Pd9V7 (space group I4/mmm, No. 139) (keeping the Mn7Pd9 lattice) was studied in r²SCAN, where its average distance from each atom to its closest neighbor equals 2.687 Å and its V-site bond length averaged over the 12 nearest neighbours equals 2.754 Å.